DFT results

crystal	space group	case	theory	cutoff frequency for 50% of the phonon heat transport in 100 nm grains [cm^-1]	cutoff frequency for 90% of the phonon heat transport in 100 nm grains [cm^-1]
Tl2SnO3	Pnma	at 300 K	DFT-r2SCAN	88	235
Ca2YSbO6	R-3, no. 148	300 K	DFT-r2SCAN	94	278
Cu3TaTe2Se2	Cmm2, no. 35	600 K	r²SCAN+rVV10	38	64
Hf(AsO4)F	C2/m	at 300 K	DFT-r2SCAN	73	243
LaZnPO	R-3m, no. 166	300 K	DFT-r2SCAN	78	137
RhIn3	P4_2/mnm, no. 136	300 K	DFT-r2SCAN	49	162
CdSnAsP	Cc	at 600 K	r²SCAN+rVV10	41	107
GdWO4Cl	C2/m, no. 12	300 K	DFT-r2SCAN	44	227